DFT results

Task: estimate the HSE06 result for polar orthorhombic (Pca21) HfO2 with Y on 6.25% of the cation sites and W on 3.12% of the cation sites (stress-free, one quasi-random Hf29Y2WO64 cell) (remark: not checked against measurements).
Answer: mean optical permittivity 4.44